DFT results

FrCuUS3 (Cmcm) was studied in hybrid DFT (HSE06), where its theoretical direct band gap equals 2.30 eV. Within hybrid DFT (HSE06), orthorhombic Cs₂OSeCl₄ (Cmcm, #63) is found to have a theoretical direct band gap of 4.17 eV and a theoretical band gap with SOC of 3.97 eV. RbSnS4 (P21/c) was studied in hybrid DFT (HSE06), where its theoretical direct band gap equals 2.42 eV, its theoretical band gap with SOC equals 2.37 eV and its theoretical minimum vertical band gap in the presence of SOC equals 2.42 eV. In experiments on RbSnS4 (phase not stated), the band gap is 2.16 eV. trigonal VPuInCl₆ (P3̄1c, #163) was studied in hybrid DFT (HSE06), where its theoretical direct band gap equals 2.67 eV. Within r2SCAN+rVV10, tetragonal GdPoCl (P4/nmm, #129) is found to have a theoretical direct band gap of 0.69 eV and a theoretical band gap with SOC of 0.12 eV. monoclinic Sr₂FeP₃O₁₂ (C2/c, #15) was studied in r2SCAN+U, where its theoretical direct band gap equals 0.98 eV. triclinic C₅H₅N₉O₆ (P1̄, #2) was studied in hybrid DFT (HSE06), where its theoretical direct band gap equals 3.65 eV and its theoretical band gap with SOC equals 3.64 eV. Within hybrid DFT (HSE06), C21H21ClSn (R3) is found to have a theoretical direct band gap of 4.50 eV, a theoretical band gap with SOC of 4.43 eV and a theoretical minimum vertical band gap in the presence of SOC of 4.47 eV. orthorhombic CrLa₂BaN₄ (Cmcm, #63) was studied in hybrid DFT (HSE06), where its theoretical direct band gap equals 0.31 eV. Within hybrid DFT (HSE06), SrCa3Se4 (Cmmm) is found to have a theoretical direct band gap of 2.97 eV, a theoretical band gap with SOC of 2.83 eV and a theoretical minimum vertical band gap in the presence of SOC of 2.83 eV. Within r2SCAN+rVV10, monoclinic C₁₁H₁₁BrO₂S (Cc, #9) is found to have a theoretical direct band gap of 3.68 eV. triclinic C₁₆H₂₀Cl₂FeMnN₆O₂ (P1̄, #2) was studied in r2SCAN+rVV10, where its theoretical direct band gap equals 2.69 eV.